Calculated properties

amorphous In-Ga-Zn-O (In:Ga:Zn = 3:2:1), In atom (bonded to 6 O; 3.53 Å from the defect) at an O vacancy (charge +2; the missing O was bonded to 2 In, 1 Ga and 1 Zn; nearest metals Zn at 2.5 Å, In at 2.8 Å, Ga at 2.8 Å, In at 3.3 Å and In at 3.5 Å) / HSE06 on r²SCAN geometries (remark: such values missed their lab check, which had only other elements; a learned potential made the glass; includes a lasting rearrangement of the glass) / ¹¹⁵In NQCC (C_Q): 210 MHz
amorphous In-Ga-Zn-O (In:Ga:Zn = 10:1:1), In atom (bonded to 4 O; to 5 O without the defect; 2.71 Å from the defect) at an O vacancy (charge +2; the missing O was bonded to 3 In and 1 Zn; nearest metals Zn at 2.3 Å, In at 2.3 Å, In at 2.4 Å, In at 2.7 Å and Zn at 3.1 Å) / r²SCAN (remark: such values missed their lab check, which had only other elements; a learned potential made the glass) / ¹¹⁵In NQCC (C_Q): 266 MHz / quadrupolar asymmetry parameter ηQ: 0.52
InGaZnO4 in the amorphous state, In atom (bonded to 5 O; 3.71 Å from the defect) at interstitial H (charge -1; as H on metal; nearest metals Zn at 1.6 Å, Zn at 1.7 Å, Ga at 2.5 Å, Ga at 2.8 Å and In at 3.5 Å) / HSE06 on r²SCAN geometries (remark: such values missed their lab check, which had only other elements; a learned potential made the glass; usually not the lowest form at this charge; includes a lasting rearrangement of the glass) / ¹¹⁵In NQCC (C_Q): 197 MHz
a-InGaO (In:Ga = 3:1), In atom (bonded to 6 O; 2.76 Å from the defect) at interstitial H (charge -1; as a hydroxyl; nearest metals In at 2.6 Å, In at 2.6 Å, In at 2.6 Å, In at 2.8 Å and In at 3.1 Å) / r²SCAN (remark: such values missed their lab check, which had only other elements; a learned potential made the glass; it may ionize in a larger cell; metals trap two of the electrons, and in HSE06 such forms are almost never as stable as charge +1; includes a lasting rearrangement of the glass; the sign means little, as η is near 1) / ¹¹⁵In NQCC (C_Q): -129 MHz / quadrupolar asymmetry parameter ηQ: 0.98
amorphous In-Ga-Zn-O (In:Ga:Zn = 5:1:3), In atom (bonded to 5 O; to 6 O without the defect; 2.32 Å from the defect) at an O vacancy holding one H (charge +1; as H on metal; the missing O was bonded to 3 In and 1 Zn; nearest metals Zn at 1.8 Å, In at 2.2 Å, In at 2.3 Å, In at 2.5 Å and In at 3.6 Å) / LAK on r²SCAN geometries (remark: such values missed their lab check, which had only other elements; a learned potential made the glass) / ¹¹⁵In NQCC (C_Q): -205 MHz
amorphous In-Ga-Zn-O (In:Ga:Zn = 4:2:3), In atom (bonded to 6 O; 3.71 Å from the defect) at an O vacancy holding one H (charge -1; as H on metal; the missing O was bonded to 3 In and 1 Zn; nearest metals In at 1.9 Å, In at 2.2 Å, In at 2.2 Å, In at 2.4 Å and Zn at 2.9 Å) / r²SCAN (remark: such values missed their lab check, which had only other elements; a learned potential made the glass; it may ionize in a larger cell; metals trap two of the electrons, and in HSE06 such forms are almost never as stable as charge +1) / ¹¹⁵In NQCC (C_Q): 63 MHz / quadrupolar asymmetry parameter ηQ: 0.47
amorphous In-Ga-Zn oxide (In:Ga:Zn = 2:1:1), In atom (bonded to 5 O; 3.75 Å from the defect) at interstitial H (charge -1; as H on metal; nearest metals Zn at 1.6 Å, Ga at 1.8 Å, In at 3.0 Å, In at 3.2 Å and Zn at 3.3 Å) / LAK on r²SCAN geometries (remark: such values missed their lab check, which had only other elements; a learned potential made the glass; usually not the lowest form at this charge) / ¹¹⁵In NQCC (C_Q): -213 MHz
a-InZnO (In:Zn = 1:1), In atom (bonded to 5 O at 2.08 to 2.24 Å), defect-free, quenched sample 3 / HSE06 on r²SCAN geometries (remark: such values missed their lab check, which had only other elements; a learned potential made the glass) / ¹¹⁵In NQCC (C_Q): 312 MHz
In2O3 in the amorphous state, In atom (bonded to 6 O; 3.60 Å from the defect) at interstitial H (charge -1; as H on metal; nearest metals In at 1.8 Å, In at 1.9 Å, In at 3.2 Å, In at 3.3 Å and In at 3.4 Å) / LAK on r²SCAN geometries (remark: such values missed their lab check, which had only other elements; a learned potential made the glass; usually not the lowest form at this charge; includes a lasting rearrangement of the glass) / ¹¹⁵In NQCC (C_Q): -249 MHz
amorphous In-Ga-Zn-O (In:Ga:Zn = 3:1:1), In atom (with a share of the trapped electrons; neighbours O at 2.06, 2.07, 2.18 and 2.18 Å; nearest metal In at 2.72 Å; 2.48 Å from the defect) at interstitial H (charge -1; as a hydroxyl; nearest metals Ga at 2.3 Å, In at 2.5 Å, In at 2.5 Å, In at 2.8 Å and Ga at 2.9 Å) / HSE06 on r²SCAN geometries (remark: such values missed their lab check, which had only other elements; a learned potential made the glass; it may ionize in a larger cell; metals trap two of the electrons, and in HSE06 such forms are almost never as stable as charge +1; includes a lasting rearrangement of the glass) / ¹¹⁵In NQCC (C_Q): -214 MHz / quadrupolar asymmetry parameter ηQ: 0.80
a-InZnO (In:Zn = 5:1), In atom (bonded to 5 O at 2.08 to 2.19 Å), defect-free, quenched sample 2 / HSE06 on r²SCAN geometries (remark: such values missed their lab check, which had only other elements; a learned potential made the glass; the sign means little, as η is near 1) / ¹¹⁵In NQCC (C_Q): 254 MHz
amorphous In-Ga-Zn-O (In:Ga:Zn = 3:1:2), In atom (bonded to 6 O; 3.94 Å from the defect) at an O vacancy (charge +2; the missing O was bonded to 1 In and 2 Zn; nearest metals Zn at 2.2 Å, In at 2.6 Å, Zn at 2.9 Å, Zn at 3.2 Å and In at 3.2 Å) / LAK on r²SCAN geometries (remark: such values missed their lab check, which had only other elements; a learned potential made the glass) / ¹¹⁵In NQCC (C_Q): 113 MHz